Calculated properties

With hybrid DFT (HSE06), we obtain for a N-on-O substitution paired with a N-on-O substitution in ordered Hf0.5Zr0.5O2 in Pc, no. 7 (polar orthorhombic phase, Hf and Zr in alternate (001) planes, charge -1, spin 1/2, on the O site with 2 Hf and 1 Zr at a mean 2.11 Å and the O site with 2 Hf and 2 Zr at a mean 2.19 Å, about C1 symmetry, nucleus: Zr with 5 O at 2.06 to 2.29 Å and 2 N at 2.09 to 2.21 Å, 2.21 Å from the atom with the most spin) (remark: this charge is never the stable one; the isotropic part is numerically unsure by about 3 MHz; the isotropic part lacks core polarization) a smallest-magnitude principal value of the ⁹¹Zr hyperfine tensor of 13.6 MHz, an intermediate-magnitude principal value of the ⁹¹Zr hyperfine tensor of 14.1 MHz and a ⁹¹Zr principal hyperfine coupling constant of largest magnitude of 14.5 MHz. With hybrid DFT (HSE06), we obtain for a Zr-on-Al substitution paired with an Al-site vacancy in AlN (charge -1, spin 1/2, about C1 symmetry, nucleus: Zr with 5 N at 1.93 to 2.52 Å, part of the defect, 4.27 Å from the atom with the most spin) (remark: the isotropic part is numerically unsure by about 3 MHz; the isotropic part lacks core polarization) a smallest-magnitude principal value of the ⁹¹Zr hyperfine tensor of -0.11 MHz, an intermediate-magnitude principal value of the ⁹¹Zr hyperfine tensor of 0.20 MHz and a ⁹¹Zr principal hyperfine coupling constant of largest magnitude of 0.44 MHz.